DFT results

Within r2SCAN+rVV10, BaMgI4 [I41/a] is found to have a shear modulus of 8 GPa and a Young's modulus E of 21 GPa.

Within r2SCAN+rVV10, MgBe3Po2Te2 [Pmm2] is found to have a bulk modulus K of 50 GPa.

Within PBEsol, BiAsO4 [P21/m] is found to have a magnetic moment of 0.0 Bohr magnetons per atom.

Within RPA, on RPBE's structures, the (0001) surface of Pt3CuAg2 [P-3m1] (sites: 1) is found to have a RPA adsorption energy of O of 1.28 eV, an E_ads^RPA(OH) of 0.74 eV and a RPA relative adsorption energy Ead(O) − Ead(OH) of 0.54 eV.